Computed values

According to PBEsol, lead replacing aluminum (Pb_{Al}) (site 1 of 2) in trigonal indium gallium aluminum nitride InGaAlN3 (P3m1) (1 in 6) has a lattice constant a of 3.307 Å, a lattice constant c of 16.20 Å, a mean distance from the doped site to its 4 nearest neighbours of 2.302 Å and a change in volume per atom of 3.426 %. At the PBE level, ruthenium replacing cobalt (Ru_{Co}) in B2 CoAl (6.25% Ru) shows a lattice constant a of 2.864 Å, a mean distance from the doped site to its 8 nearest neighbours of 2.506 Å and a change in volume per atom of 1.255 %. At the PBEsol level, iron replacing platinum (Fe_{Pt}) in orthorhombic thorium platinum silicide ThPt2Si2 (Immm) (under -1.2% of biaxial strain in the (100) plane, 25% Fe) shows a lattice constant a of 4.165 Å, a lattice constant b of 4.170 Å, a lattice constant c of 9.787 Å, a mean distance from the doped site to its 4 nearest neighbours of 2.351 Å and a change in volume per atom of -2.255 %. According to r2SCAN, niobium replacing tungsten (Nb_{W}) in trigonal tungsten molybdenum nitride WMo3N4 (P-3m1) (1 in 4) has a lattice constant a of 2.851 Å, a lattice constant c of 11.47 Å, a mean distance from the doped site to its 6 nearest neighbours of 2.237 Å and a change in volume per atom of 0.348 %. According to PBEsol, Si substituting for C in TaNbC2 (R-3m) (1 in 14) has a lattice constant a of 3.181 Å, a lattice constant c of 15.57 Å, a mean distance from the doped site to its 6 nearest neighbours of 2.421 Å and a change in volume per atom of 3.543 %. According to PBEsol, Si4CGe3 (Amm2) has a lattice constant a of 3.693 Å, a lattice constant b of 7.539 Å and a lattice constant c of 10.59 Å. According to PBEsol, boron replacing nitrogen (B_{N}) (site 1 of 3) in rhombohedral zirconium titanium nitride ZrTi4N5 (R-3m) (20% B) has a lattice constant a of 3.052 Å, a lattice constant c of 37.72 Å, a mean distance from the doped site to its 6 nearest neighbours of 2.195 Å and a change in volume per atom of 3.611 %. At the PBE+D3(BJ) level, bismuth replacing tin (Bi_{Sn}) in trigonal SnGeSSe3 (P3m1) (under -1.6% of biaxial strain in the (0001) plane, 1 in 4) shows a lattice constant a of 3.623 Å, a lattice constant c of 12.09 Å, a mean distance from the doped site to its 6 nearest neighbours of 2.730 Å and a change in volume per atom of 0.683 %. At the PBE+D3(BJ) level, hexagonal MoPBr (P6_3mc) shows a lattice constant a of 3.208 Å, a lattice constant c of 12.30 Å, a density of 6.265 g/cm³, a mean distance to the nearest neighbour of 2.488 Å and a mean spacing of the layers of 6.150 Å. According to PBE+D3(BJ), Bi2InSb3Te9 (Cm) has a lattice constant a of 20.09 Å, a lattice constant b of 4.314 Å, a lattice constant c of 13.99 Å, a density of 7.087 g/cm³, a mean distance to the nearest neighbour of 3.017 Å and a β of the conventional cell of 127.7 °. According to PBE, orthorhombic ruthenium manganese oxide RuMnO4 (Cmmm) (remark: doubtful) has a lattice constant a of 6.341 Å, a lattice constant b of 6.411 Å, a lattice constant c of 2.982 Å, a density of 6.027 g/cm³, a mean distance to the nearest neighbour of 1.922 Å and a shortest distance between two atoms of 1.909 Å. At the PBEsol level, niobium replacing chromium (Nb_{Cr}) in trigonal titanium chromium nitride Ti2CrN3 (P-3m1) (1 in 4) shows a lattice constant a of 2.970 Å, a lattice constant c of 7.230 Å, a mean distance from the doped site to its 6 nearest neighbours of 2.120 Å and a change in volume per atom of 2.425 %.